## ZnBeTe2 (Pna21)
MPB, on r2SCAN with the gap of HSE06 results
minimum pitch between two waveguides at 633 nm: 601 nm